{"compound": "monoclinic HfSn2PtS8", "space_group": "C2/m", "system": "under biaxial strain of +1.5% in the (100) plane", "method": "PBEsol", "remark": "without LO-TO splitting", "top zone-centre optical mode [cm⁻¹]": 330}